First-principles data

MVS run on Nb2NiAl3 (P6_3/mmc) finished: electronic density of states near the Fermi level (within about 0.4 eV) = 0.473 states/eV per atom
DFT-r2SCAN run on Zr8Ru3Pd (P4/mmm) (remark: without LO-TO splitting) finished: highest-frequency Γ mode without LO–TO splitting = 242 1/cm
PET-OMat-S (machine-learned potential) run on Co4CuAl3 (P4mm) finished: elastic constant C44 = 112.4 GPa, polycrystalline Poisson's ratio ν (Hill average) = 0.340
DFT-HSE06 run on CsHg2InTe4 (I222) finished: conduction-band effective mass = 0.27 m_e
DFT-r2SCAN run on TiRu4Ge3 (I4/mmm) finished: V/N = 13.7 Å^3/atom
DFT-HSE06 run on Ca2NbIrO6 (Fm-3m) finished: ΔHf = -2.41 eV/atom
DFT-HSE06 run on Fe2Ir5 (Immm) (remark: not the ground state; doubtful: it includes the strain energy of another functional's geometry) finished: ΔHf = -0.07 eV/atom
DFT-PBEsol run on VRu2WN4 (P3m1) finished: electronic density of states near the Fermi level (within about 0.2 eV) = 0.695 states/eV per atom